Ge1 Mg1 Ra1 (P4/nmm) by r2SCAN meta-GGA => imaginary part of the interband dielectric function at 3 eV 18, imaginary part of the interband dielectric function at 5 eV 4.9
Al4 Cu15 Zn1 (P4/mmm) by r2SCAN meta-GGA => imaginary part of the interband dielectric function at 0.5 eV 46, imaginary part of the interband dielectric function at 0.75 eV 13, imaginary part of the interband dielectric function at 1 eV 5.5, imaginary part of the interband dielectric function at 1.25 eV 3.1, imaginary part of the interband dielectric function at 1.5 eV 2.0, imaginary part of the interband dielectric function at 2 eV 1.5
Ca1 Pt2 Si1 (P6₂22) by r2SCAN meta-GGA => imaginary part of the interband dielectric function at 3 eV 12, imaginary part of the interband dielectric function at 5 eV 6.3
TiMnRh2 (Fm-3m) by r2SCAN meta-GGA => imaginary part of the interband dielectric function at 0.5 eV 50, imaginary part of the interband dielectric function at 0.75 eV 41, imaginary part of the interband dielectric function at 1 eV 38, imaginary part of the interband dielectric function at 1.25 eV 41, imaginary part of the interband dielectric function at 1.5 eV 29, imaginary part of the interband dielectric function at 2 eV 23
C1 Cr2 Mo1 (Cmcm) by r2SCAN meta-GGA => imaginary part of the interband dielectric function at 3 eV 23, imaginary part of the interband dielectric function at 5 eV 14
In1 Pd9 Sb2 (P4/mmm) by r2SCAN meta-GGA => imaginary part of the interband dielectric function at 3 eV 12, imaginary part of the interband dielectric function at 5 eV 6.4
Ag3 Al6 Zn2 (R3̄m) by r2SCAN meta-GGA => imaginary part of the interband dielectric function at 0.5 eV 182, imaginary part of the interband dielectric function at 0.75 eV 78, imaginary part of the interband dielectric function at 1 eV 69, imaginary part of the interband dielectric function at 1.25 eV 62, imaginary part of the interband dielectric function at 1.5 eV 39, imaginary part of the interband dielectric function at 2 eV 21
Ga1 Pt2 Sn3 Sr2 (Cm) by r2SCAN meta-GGA => imaginary part of the interband dielectric function at 0.5 eV 44, imaginary part of the interband dielectric function at 0.75 eV 34, imaginary part of the interband dielectric function at 1 eV 25, imaginary part of the interband dielectric function at 1.25 eV 19, imaginary part of the interband dielectric function at 1.5 eV 15, imaginary part of the interband dielectric function at 2 eV 14
Cu3 Ga1 Sn4 Sr2 (P4̄m2) by r2SCAN meta-GGA => imaginary part of the interband dielectric function at 0.5 eV 53, imaginary part of the interband dielectric function at 0.75 eV 26, imaginary part of the interband dielectric function at 1 eV 16, imaginary part of the interband dielectric function at 1.25 eV 11, imaginary part of the interband dielectric function at 1.5 eV 13, imaginary part of the interband dielectric function at 2 eV 18
Au5 Ba2 Zn5 (Amm2) by r2SCAN meta-GGA => imaginary part of the interband dielectric function at 0.5 eV 84, imaginary part of the interband dielectric function at 0.75 eV 59, imaginary part of the interband dielectric function at 1 eV 40, imaginary part of the interband dielectric function at 1.25 eV 33, imaginary part of the interband dielectric function at 1.5 eV 24, imaginary part of the interband dielectric function at 2 eV 15
Al1 Ir2 Ta1 (P4/mmm) by r2SCAN meta-GGA => imaginary part of the interband dielectric function at 3 eV 19, imaginary part of the interband dielectric function at 5 eV 12
Au2 Mn1 Nb1 (P4/mmm) by r2SCAN meta-GGA => imaginary part of the interband dielectric function at 3 eV 11, imaginary part of the interband dielectric function at 5 eV 11
Cu8 Sb1 (I4/mmm) by r2SCAN meta-GGA => imaginary part of the interband dielectric function at 0.5 eV 84, imaginary part of the interband dielectric function at 0.75 eV 77, imaginary part of the interband dielectric function at 1 eV 34, imaginary part of the interband dielectric function at 1.25 eV 16, imaginary part of the interband dielectric function at 1.5 eV 14, imaginary part of the interband dielectric function at 2 eV 9.3
Ag2 Al1 Sc1 (Fm3̄m) by r2SCAN meta-GGA => imaginary part of the interband dielectric function at 0.5 eV 19, imaginary part of the interband dielectric function at 0.75 eV 13, imaginary part of the interband dielectric function at 1 eV 13, imaginary part of the interband dielectric function at 1.25 eV 28, imaginary part of the interband dielectric function at 1.5 eV 25, imaginary part of the interband dielectric function at 2 eV 13
In4 Pd3 Ru1 (P4/mmm) by r2SCAN meta-GGA => imaginary part of the interband dielectric function at 0.5 eV 47, imaginary part of the interband dielectric function at 0.75 eV 34, imaginary part of the interband dielectric function at 1 eV 29, imaginary part of the interband dielectric function at 1.25 eV 20, imaginary part of the interband dielectric function at 1.5 eV 16, imaginary part of the interband dielectric function at 2 eV 10
Ni1 Ra2 Sb2 (C2/m) by r2SCAN+rVV10 => imaginary part of the interband dielectric function at 0.5 eV 12, imaginary part of the interband dielectric function at 0.75 eV 6.2, imaginary part of the interband dielectric function at 1 eV 6.3, imaginary part of the interband dielectric function at 1.25 eV 15, imaginary part of the interband dielectric function at 1.5 eV 16, imaginary part of the interband dielectric function at 2 eV 9.1
YPd4Ga6 (P-6m2) by r2SCAN meta-GGA => imaginary part of the interband dielectric function at 0.5 eV 94, imaginary part of the interband dielectric function at 0.75 eV 77, imaginary part of the interband dielectric function at 1 eV 42, imaginary part of the interband dielectric function at 1.25 eV 38, imaginary part of the interband dielectric function at 1.5 eV 26, imaginary part of the interband dielectric function at 2 eV 17
Ag4 Au3 Ba2 In1 (P4̄m2) by r2SCAN meta-GGA => imaginary part of the interband dielectric function at 3 eV 5.3, imaginary part of the interband dielectric function at 5 eV 4.9
Pt1 Ti3 (Pm3̄n) by r2SCAN meta-GGA => imaginary part of the interband dielectric function at 3 eV 10, imaginary part of the interband dielectric function at 5 eV 11
C1 La6 O1 Sn2 (Fm3̄m) by r2SCAN meta-GGA => imaginary part of the interband dielectric function at 0.5 eV 22, imaginary part of the interband dielectric function at 0.75 eV 22, imaginary part of the interband dielectric function at 1 eV 22, imaginary part of the interband dielectric function at 1.25 eV 15, imaginary part of the interband dielectric function at 1.5 eV 7.6, imaginary part of the interband dielectric function at 2 eV 15
ordered Ta₂.₅Nb₂.₅W (C2/m) by r2SCAN meta-GGA => imaginary part of the interband dielectric function at 3 eV 19, imaginary part of the interband dielectric function at 5 eV 21
Os3 Pa2 Si1 (R3̄m) by r2SCAN meta-GGA => imaginary part of the interband dielectric function at 0.5 eV 81, imaginary part of the interband dielectric function at 0.75 eV 74, imaginary part of the interband dielectric function at 1 eV 54, imaginary part of the interband dielectric function at 1.25 eV 54, imaginary part of the interband dielectric function at 1.5 eV 42, imaginary part of the interband dielectric function at 2 eV 35
Rh2 Sc3 Si4 (C2/m) by r2SCAN meta-GGA => imaginary part of the interband dielectric function at 0.5 eV 54, imaginary part of the interband dielectric function at 0.75 eV 37, imaginary part of the interband dielectric function at 1 eV 29, imaginary part of the interband dielectric function at 1.25 eV 25, imaginary part of the interband dielectric function at 1.5 eV 20, imaginary part of the interband dielectric function at 2 eV 19
Rh2 Si3 Y3 (Cmcm) by r2SCAN meta-GGA => imaginary part of the interband dielectric function at 0.5 eV 29, imaginary part of the interband dielectric function at 0.75 eV 33, imaginary part of the interband dielectric function at 1 eV 26, imaginary part of the interband dielectric function at 1.25 eV 23, imaginary part of the interband dielectric function at 1.5 eV 22, imaginary part of the interband dielectric function at 2 eV 15